Calculated properties

Formula; Symmetry; System; Functional; Remark; Result
Ta(N(CH3)2)2 adsorbed on Al-terminated Al3Ta(110) precovered with 17.2 Al per nm²; -; 1.4 nm² of surface per periodic cell; r²SCAN+rVV10//rev-vdW-DF2; the same calculation in rev-vdW-DF2 missed its lab check on clean surfaces; "E_form using solid Ta and CH₄, NH₃ and H₂ gases as references 3.40 eV; ΔΔE_ads vs. clean surface (positive = weaker binding) 0.26 eV"
amorphous InGaZnO_x (In/Ga/Zn molar ratio 3/1/1); -; "O atom (bonded to 3 In; 2.98 Å from the defect) at interstitial H (charge -1; as a hydroxyl; nearest metals Zn at 2.6 Å, In at 2.9 Å, In at 2.9 Å, Ga at 3.0 Å and In at 3.1 Å)"; LAK on r²SCAN geometries; "such values missed their lab check; a learned potential made the glass; it may ionize in a larger cell; metals trap two of the electrons, and in HSE06 such forms are almost never as stable as charge +1"; NQCC C_Q for ¹⁷O 5.48 MHz
monoclinic zirconium(IV) oxide; #14; gallium incorporated on the zirconium sublattice neighboring chlorine incorporated on the oxygen sublattice, charge -1, spin 1/2, on the O site with 3 Zr at a mean 2.09 Å, about C1 symmetry, nucleus: Cl with 1 Ga at 2.34 Å and 2 Zr at 2.51 to 2.54 Å, part of the defect, 2.51 Å from the atom with the most spin; hybrid DFT (HSE06); "this charge is never the stable one; the isotropic part lacks core polarization; in a test radical the isotropic part was over 25% off the all-electron value"; "a_iso(³⁵Cl) -1.17 MHz; axial part b of the chlorine-35 hyperfine interaction (where A∥ = a + 2b) 0.47 MHz"
unsupported (011) thin film of polar orthorhombic HfO₂ (space group Pmn21) with a thickness of 5 metal-atom layers; -; Miller indices referred to a 3.4 × 5.1 × 3.8 Å cell, NH substituted for O, 2 per 43 Å² surface cell on each side; r²SCAN+rVV10; "not checked against measurements; it may have no barrier to the lower form; only metastable"; "mean d(M–O_3c) at the P⁻ surface 2.13 Å; average Bader charge of 3-fold cation-coordinated oxygen at the negatively polarized surface -1.32 e; mean d(M–O_4c) at the P⁻ surface 2.16 Å; average Bader charge of 4-fold cation-coordinated oxygen at the negatively polarized surface -1.33 e"
amorphous InGaZnO₄ generated with a cooling rate of 3 K/ps; -; "O atom (bonded to 2 Ga and 1 Zn; 3.11 Å from the defect) at an O vacancy holding one H (charge -1; as H on metal; the missing O was bonded to 1 In, 1 Ga and 1 Zn; nearest metals Ga at 1.6 Å, In at 1.9 Å, Zn at 1.9 Å, Ga at 3.2 Å and In at 3.5 Å)"; HSE06 on r²SCAN geometries; "such values missed their lab check; a learned potential made the glass; metals trap two of the electrons, and in HSE06 such forms are almost never as stable as charge +1; includes a lasting rearrangement of the glass; the sign means little, as η is near 1"; NQCC C_Q for ¹⁷O -5.19 MHz
(2,4-dimethylpentadienyl)(ethylcyclopentadienyl)ruthenium adsorbed on bare Mo(110); -; coverage 0.89 per nm², intact; rev-vdW-DF2; "the same calculation in r2SCAN+rVV10 missed its lab check; partly dissociated, with a bond stretched by over 18%"; adsorption energy (negative if bound) -3.71 eV
β-Si₃N₄(0001) (NH₂: 6.0 nm⁻², NH: 6.0 nm⁻²); -; band of the symmetric N-H stretch of hydrogen-bonded NH2 bonded to Si (one mode per cell) at the reacting site after the step Ru(chd)(CO)3 → Ru(chd)(CO)2* + CO (chd = 1,3-cyclohexadiene), cell covering 1.5 square nanometres; rev-vdW-DF2; the product may have lower forms; mean internuclear distance r of the bonds taking part in the stretch 1.017 Å
interstitial Ni in amorphous As₂Se₃; -; q = +3 e, Fermi level in mid-gap, arithmetic mean over the global-minimum sites of the cells; DFT (r2SCAN); "not checked against measurements; a learned potential made the glass; charge or spin leaves the guest in some cells; the guest binds to a flaw of the glass in some cells"; "incorporation energy with respect to bulk Ni 1.66 eV; solution energy relative to an isolated Ni atom -2.93 eV"